Calculations on Y-site Ta in Ag2Y (space group I4/mmm) (1 out of 9) with PET-OMat-S (machine-learned potential) yield a substitution energy of 2.73 eV.